Formula	Symmetry	Case	Theory	Remark	Result
beta-Si3N4	-	Al(i), ground-state configuration along the migration path	PBEsol	not checked against measurements	minimum eigenvalue of the elastic dipole tensor P(q = +3), electron chemical potential at the VBM (positive for a defect that expands the host) 0.9 eV; P2 (principal elastic dipole components ordered P1 ≤ P2 ≤ P3, positive = expansive), q = +3, EF = E_VBM 0.9 eV; most positive principal value of the elastic dipole tensor for charge state +3, Fermi level pinned at the VBM (positive for an expansive defect) 3.2 eV
diamond cubic Si	-	nearest-neighbor N(i)–As(Si) pair, lowest-energy structure taken separately for each charge	DD-r2SCAN	-	P_min (q = 0), lowest principal value of the elastic dipole tensor Pij (P > 0 for expansion) 2.0 eV; middle principal value of the elastic dipole tensor Pij at q = 0 (positive = expands the crystal) 2.4 eV; largest principal value of the elastic dipole tensor in charge state 0 (positive for lattice expansion) 14.8 eV
4H-SiC	P63mc	nearest-neighbor V(C)–B(C) pair, ground-state configuration along the migration path	HSE06	a rival form or path lies close; not checked against measurements	minimum eigenvalue of the elastic dipole tensor P(q = +1), electron chemical potential at the VBM (positive for a defect that expands the host) 4.1 eV; P2 (principal elastic dipole components ordered P1 ≤ P2 ≤ P3, positive = expansive), q = +1, EF = E_VBM 4.9 eV; most positive principal value of the elastic dipole tensor for charge state +1, Fermi level pinned at the VBM (positive for an expansive defect) 8.5 eV
beta-Ga2O3	-	V(O), lowest-energy structure taken separately for each charge	DD-r2SCAN	not checked against measurements	P_min (q = 0), lowest principal value of the elastic dipole tensor Pij (P > 0 for expansion) -10.6 eV; middle principal value of the elastic dipole tensor Pij at q = 0 (positive = expands the crystal) -1.8 eV; largest principal value of the elastic dipole tensor in charge state 0 (positive for lattice expansion) 0.7 eV
InGaZnO4 (indium gallium zinc oxide)	P2/m	nearest-neighbor V(Zn)–V(O) pair, cation-ordered cell, minimum-energy defect configuration for every charge state	HSEsol	not checked against measurements	minimum eigenvalue of the elastic dipole tensor P(q = +2), electron chemical potential at the VBM (positive for a defect that expands the host) -4.4 eV; P2 (principal elastic dipole components ordered P1 ≤ P2 ≤ P3, positive = expansive), q = +2, EF = E_VBM 4.2 eV; most positive principal value of the elastic dipole tensor for charge state +2, Fermi level pinned at the VBM (positive for an expansive defect) 10.1 eV
zinc-blende Si0.5Ge0.5	-	nearest-neighbor V(Si)–B(Si) pair, ordered alloy, ground-state structure in each charge state	HSE06	not checked against measurements	P_min (q = 0), lowest principal value of the elastic dipole tensor Pij (P > 0 for expansion) -19.6 eV; middle principal value of the elastic dipole tensor Pij at q = 0 (positive = expands the crystal) -11.1 eV; largest principal value of the elastic dipole tensor in charge state 0 (positive for lattice expansion) -8.2 eV
α-quartz SiO2	P3221	Pt(Si), lowest-energy structure taken separately for each charge	DD-r2SCAN	a doubtful state; the supercell may bias an open shell's anisotropy; depends on the cell's size; not checked against measurements	minimum eigenvalue of the elastic dipole tensor P(q = -1), electron chemical potential at the VBM (positive for a defect that expands the host) -1.7 eV; P2 (principal elastic dipole components ordered P1 ≤ P2 ≤ P3, positive = expansive), q = -1, EF = E_VBM 10.0 eV; most positive principal value of the elastic dipole tensor for charge state -1, Fermi level pinned at the VBM (positive for an expansive defect) 18.9 eV
wurtzite GaN	-	Cd(Ga), lowest-energy structure taken separately for each charge	HSE06	not checked against measurements	minimum eigenvalue of the elastic dipole tensor P(q = -1), electron chemical potential at the VBM (positive for a defect that expands the host) 10.0 eV; P2 (principal elastic dipole components ordered P1 ≤ P2 ≤ P3, positive = expansive), q = -1, EF = E_VBM 10.0 eV; most positive principal value of the elastic dipole tensor for charge state -1, Fermi level pinned at the VBM (positive for an expansive defect) 12.1 eV
rutile GeO2	P42/mnm	Zr(Ge), lowest-energy structure taken separately for each charge	HSE06	not checked against measurements	P_min (q = 0), lowest principal value of the elastic dipole tensor Pij (P > 0 for expansion) 11.2 eV; middle principal value of the elastic dipole tensor Pij at q = 0 (positive = expands the crystal) 19.2 eV; largest principal value of the elastic dipole tensor in charge state 0 (positive for lattice expansion) 23.1 eV
ordered Hf0.5Zr0.5O2	Pc	Al(Zr), ordered alloy, ground-state structure in each charge state	HSE06	not checked against measurements	minimum eigenvalue of the elastic dipole tensor P(q = -1), electron chemical potential at the VBM (positive for a defect that expands the host) -8.3 eV; P2 (principal elastic dipole components ordered P1 ≤ P2 ≤ P3, positive = expansive), q = -1, EF = E_VBM -5.9 eV; most positive principal value of the elastic dipole tensor for charge state -1, Fermi level pinned at the VBM (positive for an expansive defect) 4.1 eV
sinoite (Si2N2O)	-	O(N), lowest-energy structure taken separately for each charge	r2SCAN	not checked against measurements	minimum eigenvalue of the elastic dipole tensor P(q = -1), electron chemical potential at the VBM (positive for a defect that expands the host) -9.3 eV; P2 (principal elastic dipole components ordered P1 ≤ P2 ≤ P3, positive = expansive), q = -1, EF = E_VBM 2.9 eV; most positive principal value of the elastic dipole tensor for charge state -1, Fermi level pinned at the VBM (positive for an expansive defect) 12.0 eV
monoclinic HfO2	P21/c	C on O's site next to Ti on Hf's site, in its lowest form at each charge	HSE06	not checked against measurements	minimum eigenvalue of the elastic dipole tensor P(q = -2), electron chemical potential at the VBM (positive for a defect that expands the host) -3.1 eV; P2 (principal elastic dipole components ordered P1 ≤ P2 ≤ P3, positive = expansive), q = -2, EF = E_VBM 0.5 eV; most positive principal value of the elastic dipole tensor for charge state -2, Fermi level pinned at the VBM (positive for an expansive defect) 8.0 eV
baddeleyite (ZrO2)	-	nearest-neighbor N(O)–F(O) pair, lowest-energy structure taken separately for each charge	HSEsol	the supercell may bias an open shell's anisotropy; unreliable, as a carrier is only weakly bound; not checked against measurements	minimum eigenvalue of the elastic dipole tensor P(q = -1), electron chemical potential at the VBM (positive for a defect that expands the host) 2.5 eV; P2 (principal elastic dipole components ordered P1 ≤ P2 ≤ P3, positive = expansive), q = -1, EF = E_VBM 3.0 eV; most positive principal value of the elastic dipole tensor for charge state -1, Fermi level pinned at the VBM (positive for an expansive defect) 10.1 eV
wurtzite ZnO	P63mc	Ru on Zn's site, in its lowest form at each charge	r2SCAN	not checked against measurements	minimum eigenvalue of the elastic dipole tensor P(q = +2), electron chemical potential at the VBM (positive for a defect that expands the host) 6.6 eV; P2 (principal elastic dipole components ordered P1 ≤ P2 ≤ P3, positive = expansive), q = +2, EF = E_VBM 11.7 eV; most positive principal value of the elastic dipole tensor for charge state +2, Fermi level pinned at the VBM (positive for an expansive defect) 11.7 eV
cubic AlAs	-	nearest-neighbor H(i)–V(As) pair, lowest-energy structure taken separately for each charge	HSE06	not checked against measurements	minimum eigenvalue of the elastic dipole tensor P(q = -1), electron chemical potential at the VBM (positive for a defect that expands the host) -19.9 eV; P2 (principal elastic dipole components ordered P1 ≤ P2 ≤ P3, positive = expansive), q = -1, EF = E_VBM -6.3 eV; most positive principal value of the elastic dipole tensor for charge state -1, Fermi level pinned at the VBM (positive for an expansive defect) 0.6 eV
zinc-blende ZnS	F-43m	Cu on Zn's site, in its lowest form at each charge	DD-r2SCAN	not checked against measurements	P_min (q = 0), lowest principal value of the elastic dipole tensor Pij (P > 0 for expansion) -3.3 eV; middle principal value of the elastic dipole tensor Pij at q = 0 (positive = expands the crystal) -0.2 eV; largest principal value of the elastic dipole tensor in charge state 0 (positive for lattice expansion) -0.2 eV
diamond (C)	-	Be(C), lowest-energy structure taken separately for each charge	DD-r2SCAN	the spin is unsure	P_min (q = 0), lowest principal value of the elastic dipole tensor Pij (P > 0 for expansion) 9.6 eV; middle principal value of the elastic dipole tensor Pij at q = 0 (positive = expands the crystal) 9.6 eV; largest principal value of the elastic dipole tensor in charge state 0 (positive for lattice expansion) 18.9 eV
hcp Ti	-	nearest-neighbor V(Ti)–Mo(Ti) pair, ground-state configuration along the migration path	r2SCAN	a rival form or path lies close; the same calculation in PBEsol missed its lab check	algebraically smallest eigenvalue of Pij, the elastic dipole tensor (positive if the crystal expands) -11.3 eV; second-largest principal component of the elastic dipole tensor (positive if the defect expands the lattice) -9.2 eV; largest principal value of the elastic dipole tensor (positive for lattice expansion) 0.6 eV
θ-TaN	P-6m2	Ag on Ta's site	PBEsol	not checked against measurements	algebraically smallest eigenvalue of Pij, the elastic dipole tensor (positive if the crystal expands) -2.5 eV; second-largest principal component of the elastic dipole tensor (positive if the defect expands the lattice) 8.1 eV; largest principal value of the elastic dipole tensor (positive for lattice expansion) 8.1 eV
diamond-cubic Ge	Fd-3m	nearest-neighbor F(i)–B(Ge) pair, lowest-energy structure taken separately for each charge	r2SCAN	-	P_min (q = 0), lowest principal value of the elastic dipole tensor Pij (P > 0 for expansion) -5.4 eV; middle principal value of the elastic dipole tensor Pij at q = 0 (positive = expands the crystal) -5.4 eV; largest principal value of the elastic dipole tensor in charge state 0 (positive for lattice expansion) 7.8 eV
hexagonal La2O3	-	nearest-neighbor V(O)–N(O) pair, ground-state configuration along the migration path	PBEsol	a rival form or path lies close; not checked against measurements	minimum eigenvalue of the elastic dipole tensor P(q = -1), electron chemical potential at the VBM (positive for a defect that expands the host) 5.2 eV; P2 (principal elastic dipole components ordered P1 ≤ P2 ≤ P3, positive = expansive), q = -1, EF = E_VBM 8.7 eV; most positive principal value of the elastic dipole tensor for charge state -1, Fermi level pinned at the VBM (positive for an expansive defect) 9.1 eV
bixbyite Y2O3	-	nearest-neighbor N(O)–F(O) pair, lowest-energy structure taken separately for each charge	r2SCAN	not checked against measurements	P_min (q = 0), lowest principal value of the elastic dipole tensor Pij (P > 0 for expansion) 2.2 eV; middle principal value of the elastic dipole tensor Pij at q = 0 (positive = expands the crystal) 3.1 eV; largest principal value of the elastic dipole tensor in charge state 0 (positive for lattice expansion) 5.3 eV
w-AlN	-	nearest-neighbor V(Al)–Y(Al) pair, lowest-energy structure taken separately for each charge	HSE06	not checked against measurements	minimum eigenvalue of the elastic dipole tensor P(q = -2), electron chemical potential at the VBM (positive for a defect that expands the host) -3.0 eV; P2 (principal elastic dipole components ordered P1 ≤ P2 ≤ P3, positive = expansive), q = -2, EF = E_VBM 30.3 eV; most positive principal value of the elastic dipole tensor for charge state -2, Fermi level pinned at the VBM (positive for an expansive defect) 31.3 eV
CaF2 (calcium fluoride)	Fm-3m	F(i), lowest-energy structure taken separately for each charge	DD-r2SCAN	the supercell may bias an open shell's anisotropy; not checked against measurements	P_min (q = 0), lowest principal value of the elastic dipole tensor Pij (P > 0 for expansion) 1.0 eV; middle principal value of the elastic dipole tensor Pij at q = 0 (positive = expands the crystal) 4.9 eV; largest principal value of the elastic dipole tensor in charge state 0 (positive for lattice expansion) 4.9 eV
theta-CuAl2	-	P(Al)	PBEsol	not checked against measurements	algebraically smallest eigenvalue of Pij, the elastic dipole tensor (positive if the crystal expands) -3.6 eV; second-largest principal component of the elastic dipole tensor (positive if the defect expands the lattice) -2.4 eV; largest principal value of the elastic dipole tensor (positive for lattice expansion) 1.1 eV
zinc-blende GaAs	-	As(i), lowest-energy structure taken separately for each charge	r2SCAN	-	minimum eigenvalue of the elastic dipole tensor P(q = +1), electron chemical potential at the VBM (positive for a defect that expands the host) 9.9 eV; P2 (principal elastic dipole components ordered P1 ≤ P2 ≤ P3, positive = expansive), q = +1, EF = E_VBM 10.8 eV; most positive principal value of the elastic dipole tensor for charge state +1, Fermi level pinned at the VBM (positive for an expansive defect) 21.7 eV
c-In2O3	-	Be(In), lowest-energy structure taken separately for each charge	DD-r2SCAN	not checked against measurements	minimum eigenvalue of the elastic dipole tensor P(q = -1), electron chemical potential at the VBM (positive for a defect that expands the host) -11.9 eV; P2 (principal elastic dipole components ordered P1 ≤ P2 ≤ P3, positive = expansive), q = -1, EF = E_VBM -6.4 eV; most positive principal value of the elastic dipole tensor for charge state -1, Fermi level pinned at the VBM (positive for an expansive defect) -1.7 eV
anatase TiO2	I41/amd	Fe(Ti), lowest-energy structure taken separately for each charge	HSE06	the supercell may bias an open shell's anisotropy; not checked against measurements	minimum eigenvalue of the elastic dipole tensor P(q = -1), electron chemical potential at the VBM (positive for a defect that expands the host) 1.3 eV; P2 (principal elastic dipole components ordered P1 ≤ P2 ≤ P3, positive = expansive), q = -1, EF = E_VBM 4.0 eV; most positive principal value of the elastic dipole tensor for charge state -1, Fermi level pinned at the VBM (positive for an expansive defect) 4.0 eV